Compound; Case; Theory; Remark; net GPC (Si, 100 °C) [atoms/nm²]; net GPC (Ti, 100 °C) [atoms/nm²]; net GPC (Si, 200 °C) [atoms/nm²]; net GPC (Ti, 200 °C) [atoms/nm²]
TiSi2 grown by thermal ALD on Si-terminated C49 TiSi2(021) (lattice axes ordered a < c < b) with the pulse sequence TiF4 → SiHCl3 → H2; doses: 10 Pa for 2 s then 100 Pa for 10 s then 100 Pa for 10 s, with 5 s purges; a mean-field microkinetic model on r2SCAN+rVV10//rev-vdW-DF2 (worse than guessing on published processes); "this model missed its lab check; some by-products' volatility is assumed; no growth of TiSi2, with solid TiF3 favoured; that may be false, as this functional puts deposition too far uphill"; 0.00; 0.00; 0.020; 0.019